Computed values

Task: estimate the B3LYP-D4/C-PCM with 12 explicit outer waters result for [MgCl(OH)(H₂O)₄] in water (octahedral, S = 0).
Answer: mean bond length from Mg to Cl 2.587 Å, mean bond length from Mg to hydroxide 2.034 Å, mean bond length from Mg to water 2.123 Å, number of hydrogen bonds donated to the outer waters 7 and number of hydrogen bonds accepted from the outer waters 6